Simulation summary

ethyl alcohol adsorbed on an uncovered nickel (111) surface, 1.20 intact molecules per nm²; rev-vdW-DF2; shortest O-Ni bond length between adsorbate and surface: 2.11 Å
CH3CHO adsorbed on Ni-terminated δ-Ni2Si(100) (axes b < a < c); rev-vdW-DF2; minimum adsorbate–surface O–Ni distance: 1.93 Å; length of the longest C-H bond within the adsorbed species: 1.11 Å; C–C bond distance in the adsorbate: 1.48 Å; d(C–O) in the adsorbate: 1.24 Å